Q: What does r²SCAN give for Ti2AgAl (space group P4/mmm)?
A: The absorption cross section per unit volume of a small sphere in water from 400 to 700 nm is 16 μm²/μm³ and the absorption cross section per unit volume of a small sphere in water from 700 to 1350 nm is 5.6 μm²/μm³.

Task: estimate the r²SCAN result for monoclinic Ta2NiSi2 (space group C2/m).
Answer: interband part of Im ε(ω) at a photon energy of 3 eV 16 and interband part of Im ε(ω) at a photon energy of 5 eV 12